{"compound": "Ca3LaPd4", "space_group": "P4/mmm, No. 123", "method": "SOGGA", "formation energy [eV/atom]": -0.58}
{"compound": "AgAu3Ga4O8", "space_group": "R-3m, No. 166", "method": "MACE-MPA-0 (machine-learned potential)", "mean atomic volume [Å³/atom]": 12.6}
{"compound": "BiCr2Te6", "space_group": "P-31m, No. 162", "method": "HSEsol", "net spin moment [μB/atom]": 0.52}
{"compound": "TiSHCl", "space_group": "R3m", "method": "r²SCAN+D3(BJ)", "computed band gap Eg [eV]": 1.44}